Calculated properties

r2SCAN meta-GGA run on wurtzite AlN [#186], Sc replacing Al (Sc_Al), charge 0, atom: Al with 4 N at 1.89 to 1.93 Å, 4.9 Å from the defect finished: Al Bader charge q (ground state) = 2.40 e, Bader charge difference Δq of Al (defective minus pristine crystal) = 0.00 e
transition-state theory on HSE06-D3(BJ)//r2SCAN+rVV10 run on a-HfO₂ with an OH site density of 6.7 sites/nm², reaction [C4H9O3P]H* + Hf(NEtMe)4 → [C4H9O3P]Hf(NEtMe)3* + HNEtMe (Hf(NEtMe)4 = tetrakis(ethylmethylamido)hafnium) at a full inhibitor layer of butylphosphonic acid (bound by BuPO3H2 + OH* → PC4H10O3* + H2O; 3.3 per nm²), less one molecule per cell,, 1.19 nm² supercell, gas pressure 10 Pa (remark: not checked against measurements; an unconfirmed saddle; one patch of a glass that a learned potential made; other bonds change too; the separated products may be too high; with estimated vibrations) finished: lg(r_net / s⁻¹) per site, competing pathways excluded, T = 150 °C = 2.1, lg(r_net / s⁻¹) per site, competing pathways excluded, T = 250 °C = 1.1, lg(r_net / s⁻¹) per site, competing pathways excluded, T = 350 °C = 0.1
r2SCAN meta-GGA run on α-quartz SiO2 [P3221], Al on Si's site next to Ga on Si's site, charge -1, C1 symmetry, atom: the defect's Al, with 4 O as neighbours finished: maximum eigenvalue of the atom's 3×3 on-site Hessian block (all other atoms frozen) = 37.8 eV/Å², second-largest eigenvalue of the single-atom Hessian (all other atoms frozen) = 32.0 eV/Å², minimum principal value of the onsite force-constant tensor Φii (all other atoms clamped) = 18.2 eV/Å²
HSE06-D3//r2SCAN+rVV10 run on tBuOH adsorbed on hydroxylated anatase TiO2(001), with 4.7 terminal OH per nm², molecularly adsorbed at 0.78 per nm² (remark: not checked against measurements; the real surface's reconstruction is left out) finished: adsorbate binding energy Eb (more negative = stronger binding) = -0.92 eV
HSE06 on r2SCAN geometries run on a-In–Ga–Zn–O with cation ratio In:Ga:Zn = 2:1:2, In atom (neighbours O at 2.05, 2.13, 2.20 and 2.23 Å; nearest metal Zn at 2.82 Å; 2.13 Å from the defect) with the most spin in its sphere at an O vacancy holding one H (charge 0; as H on metal; the missing O was bonded to 2 In and 1 Zn; nearest metals Zn at 1.8 Å, In at 2.1 Å, In at 2.4 Å, Zn at 2.9 Å and Ga at 3.6 Å) (remark: not checked against measurements; a learned potential made the glass; this method's Ga and In couplings were 30 to 70% too small in two measured radicals; the isotropic part lacks core polarization; this form is never the stable one in HSE06) finished: isotropic part of the ¹¹⁵In hyperfine tensor = 3212 MHz, principal hyperfine parameter Aii of ¹¹⁵In (smallest in magnitude) = 3112 MHz, ¹¹⁵In HFCC (intermediate-magnitude principal component) = 3120 MHz, strongest principal hyperfine coupling to the indium-115 nucleus = 3404 MHz
ωB97X-D3(BJ) run on gas-phase abstraction TS for Si₂H₆ + H → SiH₃SiH₂ + H₂, S = 1/2 pathway finished: breaking Si–H bond length = 1.57 Å, MBO(Si–H) for the breaking bond = 0.77, H–H bond-forming distance = 1.26 Å, MBO of the forming H–H bond = 0.16
DD-r2SCAN run on InGaZnO4 [P2/m], Os on Ga's site, with its cations ordered, in its lowest form at each charge (remark: not checked against measurements) finished: trace of the relaxation volume tensor for q = +3, EF at the VBM = 15.3 Å^3, ΔV_rel (q = +3, EF = EC) = 26.3 Å^3
rev-vdW-DF2 run on isolated H atom on pristine W₂N(001) (tetragonal, prototype β-Mo₂N) (remark: not checked against measurements; the surface is metastable, as it has a lower form) finished: energy of adsorption from the free atom (negative for stable adsorption) = -3.029 eV